{"compound": "B11 TiAu", "method": "r²SCAN", "net magnetic moment μ [μB/atom]": 0.00}